Computed values

With r²SCAN, we obtain for the neutral Al vacancy (site 4 of 4) in InAl2N3 in P3m1 (vs. pure elements, 48 atoms/cell) an E_f of 8.28 eV.

With r²SCAN, we obtain for neutral Te on the Pb site in rock salt PbTe in Fm-3m (32-atom simulation cell, Te-rich chemical potentials) (remark: doubtful) an E_f of 1.10 eV.

With PBEsol, we obtain for the neutral Si vacancy (site 1 of 5) in SnSi5 in P-3m1 (36-atom simulation cell, Si-rich chemical potentials) an E_f of 3.02 eV.

Calculations on the neutral O vacancy (next to 1 Ga and 3 In) in AlIn2GaO6 in P-6m2 (vs. pure elements, 40 atoms/cell) with SevenNet-0 (machine-learned potential) yield an E_f of 4.42 eV.